Calculated properties

1. aminated m-HfO₂(001) with 3.8 bridging NH₂/nm² and 3.8 bridging OH/nm², surface Hf atom (bonded to 5 O and N, and to O of the adsorbate; 1.2 Å below the adsorbate-free surface's top heavy atom) beside intact adsorbed EtOH, surface concentration Γ = 0.95 nm⁻²: r2SCAN+rVV10 (remark: the surface is metastable, as it has a lower form) shortest bond length Hf-O 2.00 Å, longest bond length Hf-O 2.23 Å, bond length Hf-N 2.21 Å, bond length Hf-O (to the adsorbate) 2.37 Å